First-principles data

According to PBEsol, rock-salt BaO with 4 Ca for Ba in 16 formula units (one quasi-random cell, stress-free) (remark: not checked against measurements) has an energy relative to 0.75 rock-salt BaO + 0.25 rock-salt CaO of 130.4 meV per formula unit.